1. HF2⁻-induced splitting of the Si–N bond of the water-solvated silicon nitride cluster SiF3-NHSiH3, 2 additional explicit H₂O, etchant at 1 mol L⁻¹, associative reaction path: B3LYP-D4/C-PCM (remark: this method missed its lab check; a deeper minimum may come first, from which it would be higher; ωB97M-V's Si-N barriers are far below those from measured etch rates) Gibbs energy rise at 25 °C (between the two points that set ωB97M-V's barrier) 30.9 kJ/mol
2. NH2O⁻-induced rupture of the Ge–H bond of GeH3-H in aqueous media, 3 additional explicit water molecules, 1 M etchant, direct pathway without adduct formation: B3LYP-D4/C-PCM (remark: this method missed its lab check; a lower path may exist; ωB97M-V's barriers for Ge and SiGe are far above those from measured etch rates) Gibbs energy rise at 25 °C (between the two points that set ωB97M-V's barrier) 127.3 kJ/mol
3. the aqueous cleavage of the Si-H bond of Si(SiH3)3-H (a cluster model of silicon) by OH⁻, 6 further explicit waters, etchant at 1 mol/L, associative path: B3LYP-D4/C-PCM (remark: this method missed its lab check) Gibbs energy rise at 25 °C (between the two points that set ωB97M-V's barrier) 91.4 kJ/mol
4. aqueous oxidation of the Si-H bond of Si-H on the dimer of a nine-atom cage cut from Si(100) and capped with H (a cluster model of silicon) by H2O2 with NH3, 1 mol dm⁻³ preassociated etchant, 3 further water molecules treated explicitly, oxidation in more than one elementary step: B3LYP-D4/C-PCM (remark: this method missed its lab check) Gibbs energy rise at 25 °C (between the two points that set ωB97M-V's barrier) 107.5 kJ/mol
5. cleavage of the Ge–Si bond by HF in water for the Ge(SiH3)(OH)2-SiH3 cluster model of SiGe, no additional explicit waters, 1 M etchant, direct pathway without adduct formation: B3LYP-D4/C-PCM (remark: this method missed its lab check; ωB97M-V's barriers for Ge and SiGe are far above those from measured etch rates) Gibbs energy rise at 25 °C (between the two points that set ωB97M-V's barrier) 186.0 kJ/mol
6. aqueous Si-N bond scission in Si(SiH3)3-NHSiH3, a silicon-rich nitride cluster, by the OH⁻ anion, 3 additional explicit H₂O, etchant at 1 mol L⁻¹, associative reaction path: B3LYP-D4/C-PCM (remark: this method missed its lab check; ωB97M-V's Si-N barriers are far below those from measured etch rates) Gibbs energy rise at 25 °C (between the two points that set ωB97M-V's barrier) 79.3 kJ/mol
7. In-P bond oxidation in an aqueous medium with H2O2 as the oxidizing agent (InP represented by an In(OH)2(H2O)-PH2 cluster), 1 extra explicit H2O, 1 M etchant, multistep oxidation: B3LYP-D4/C-PCM (remark: this method missed its lab check; the metal has fewer neighbors than in many solids, so may react far more easily than its film; the metal may hold too few waters; ωB97M-V's barriers on metals are below measured ones) Gibbs energy rise at 25 °C (between the two points that set ωB97M-V's barrier) 100.7 kJ/mol
8. the aqueous cleavage of the Si-O bond of Si(OH)2F-OSiH3 (a cluster model of SiO2) by H3PO4, 6 further explicit waters, etchant at 1 mol/L, associative path: B3LYP-D4/C-PCM (remark: this method missed its lab check) Gibbs energy rise at 25 °C (between the two points that set ωB97M-V's barrier) 48.4 kJ/mol
9. cleavage of the Ti-N linkage between Ti(NH2)3 and NHTi(NH2)3 by H3PO4 in aqueous solution (cluster model of a nitrogen-rich Ti nitride), 3 extra explicit H2O, [etchant] = 1 M, incoming ligand coordinates to the metal first: B3LYP-D4/C-PCM (remark: this method missed its lab check; the metal has fewer neighbors than in many solids, so may react far more easily than its film; the metal may hold too few waters; ωB97M-V's barriers on metals are below measured ones; forms with a further bridge, which can be much lower, were left out) Gibbs energy rise at 25 °C (between the two points that set ωB97M-V's barrier) 26.7 kJ/mol
10. aqueous-phase Si–N bond scission by HF + H3O⁺ in the SiCN model cluster Si(OH)3-N(CH3)SiH3, associative mechanism, 3 additional explicit waters, preformed etchant complex at 1 mol/L: B3LYP-D4/C-PCM (remark: this method missed its lab check; ωB97M-V's Si-N barriers are far below those from measured etch rates) Gibbs energy rise at 25 °C (between the two points that set ωB97M-V's barrier) 14.8 kJ/mol
11. oxidative attack of aqueous HO2⁻ on the Si–Ge bond of the Si(OH)2F–GeH3 cluster model of SiGe, extra explicit H2O: 3, etchant: 1 mol/L, reaction type: multistep oxidation: B3LYP-D4/C-PCM (remark: this method missed its lab check; the vibrations don't confirm a saddle; ωB97M-V's barriers for Ge and SiGe are far above those from measured etch rates) Gibbs energy rise at 25 °C (between the two points that set ωB97M-V's barrier) 36.4 kJ/mol
12. Ti–O bond cleavage in Ti(OH)3-OTi(OH)3 (a cluster model of TiO2) by OH⁻ in aqueous solution, 1 M etchant, +4 explicit H2O, hydrolytic cleavage: B3LYP-D4/C-PCM (remark: this method missed its lab check; the metal has fewer neighbors than in many solids, so may react far more easily than its film; the metal may hold too few waters; ωB97M-V's barriers on metals are below measured ones; forms with a further bridge, which can be much lower, were left out) Gibbs energy rise at 25 °C (between the two points that set ωB97M-V's barrier) 42.2 kJ/mol
13. Zr–O bond cleavage by HCl in the zirconium silicate cluster model ZrF3-OSi(OH)3 in aqueous solution, pathway with the new ligand coordinating to the metal first, 3 additional explicit waters, preformed etchant complex at 1 mol/L: B3LYP-D4/C-PCM (remark: this method missed its lab check; the metal has fewer neighbors than in many solids, so may react far more easily than its film; the metal may hold too few waters; ωB97M-V's barriers on metals are below measured ones; forms with a further bridge, which can be much lower, were left out) Gibbs energy rise at 25 °C (between the two points that set ωB97M-V's barrier) 49.5 kJ/mol
14. B-N bond hydrolysis (aq) of the BN cluster model B(NH2)2-NHB(NH2)2, extra explicit H2O: 3, medium: pure water, mechanism: associative: B3LYP-D4/C-PCM (remark: this method missed its lab check) Gibbs energy rise at 25 °C (between the two points that set ωB97M-V's barrier) 90.3 kJ/mol
15. Ge-H cleavage, GeH2(SiH3)-H cluster for SiGe, acid hydrolysis with H3O⁺, aqueous, 3 additional explicit water molecules, 1 M etchant, direct pathway without adduct formation: B3LYP-D4/C-PCM (remark: this method missed its lab check; ωB97M-V's barriers for Ge and SiGe are far above those from measured etch rates) Gibbs energy rise at 25 °C (between the two points that set ωB97M-V's barrier) 145.6 kJ/mol
16. the aqueous cleavage of the Si-O bond of Si(OH)2-O in the ring Si(OH)2O(SiH2O) (a cluster model of strained SiO2) by HF2⁻ with NH4⁺, 3 further explicit waters, etchant at 1 mol/L, its parts already together, associative path: B3LYP-D4/C-PCM (remark: this method missed its lab check) Gibbs energy rise at 25 °C (between the two points that set ωB97M-V's barrier) 21.3 kJ/mol
17. Si–O bond cleavage in SiF3-OSiH3 (a cluster model of SiO2) by OH⁻ in aqueous solution, 2 additional explicit H₂O, etchant at 1 mol L⁻¹, associative reaction path: B3LYP-D4/C-PCM (remark: this method missed its lab check) Gibbs energy rise at 25 °C (between the two points that set ωB97M-V's barrier) 72.7 kJ/mol
18. oxidative attack of HO2⁻ on the Si–Si bond of the SiH2(OH)–SiF3 cluster model of Si in water, extra explicit H2O: 3, etchant: 1 mol/L, reaction type: multistep oxidation: B3LYP-D4/C-PCM (remark: this method missed its lab check; counts from a minimum that may not be reached) Gibbs energy rise at 25 °C (between the two points that set ωB97M-V's barrier) 50.2 kJ/mol
19. aqueous H2O2 etch step on an oxidized Zr nitride surface (cluster ZrF3-NHZr(OH)3, Zr-N bond broken, O-O bond kept), 3 extra explicit H2O, [etchant] = 1 M, incoming ligand coordinates to the metal first: B3LYP-D4/C-PCM (remark: this method missed its lab check; the metal has fewer neighbors than in many solids, so may react far more easily than its film; the metal may hold too few waters; ωB97M-V's barriers on metals are below measured ones; forms with a further bridge, which can be much lower, were left out) Gibbs energy rise at 25 °C (between the two points that set ωB97M-V's barrier) 48.0 kJ/mol
20. aqueous cleavage of the Zn-O bond of Zn(OH)(H2O)2-OIn(OH)2(H2O) (a cluster model of an oxide of In, Ga, Zn or Sn, such as IGZO or ITO) by HF with H3O⁺, pathway with the new ligand coordinating to the metal first, 3 additional explicit waters, preformed etchant complex at 1 mol/L: B3LYP-D4/C-PCM (remark: this method missed its lab check; the metal has fewer neighbors than in many solids, so may react far more easily than its film; the metal may hold too few waters; ωB97M-V's barriers on metals are below measured ones; forms with a further bridge, which can be much lower, were left out) Gibbs energy rise at 25 °C (between the two points that set ωB97M-V's barrier) 30.6 kJ/mol
21. H3PO4-induced splitting of the Si–N bond in a water-solvated silicon nitride cluster (Si(OH)3-NHSiH3), 2 additional explicit H₂O, etchant at 1 mol L⁻¹, associative reaction path: B3LYP-D4/C-PCM (remark: this method missed its lab check; ωB97M-V's Si-N barriers are far below those from measured etch rates) Gibbs energy rise at 25 °C (between the two points that set ωB97M-V's barrier) 30.8 kJ/mol
22. aqueous cleavage of the Si-O bond of Si(SiH3)3-OH (a cluster model of silicon) by water (helped by H3PO4), 3 additional explicit water molecules, 1 M etchant, direct pathway without adduct formation: B3LYP-D4/C-PCM (remark: this method missed its lab check) Gibbs energy rise at 25 °C (between the two points that set ωB97M-V's barrier) 74.7 kJ/mol
23. aqueous-phase oxidation of SiF3-H at the Si-H bond by the ClO⁻ anion, extra explicit H2O: 3, etchant: 1 mol/L, reaction type: multistep oxidation: B3LYP-D4/C-PCM (remark: this method missed its lab check; only the oxidant's O transfer was searched, and its Cl transfer may be much faster) Gibbs energy rise at 25 °C (between the two points that set ωB97M-V's barrier) 44.8 kJ/mol
24. the aqueous cleavage of the Al-As bond of Al(OH)2(H2O)-AsH2 (a cluster model of AlAs) by HBr, 3 further explicit waters, etchant at 1 mol/L, its parts already together, direct path with no adduct: B3LYP-D4/C-PCM (remark: this method missed its lab check; the metal has fewer neighbors than in many solids, so may react far more easily than its film; the metal may hold too few waters; ωB97M-V's barriers on metals are below measured ones) Gibbs energy rise at 25 °C (between the two points that set ωB97M-V's barrier) 26.2 kJ/mol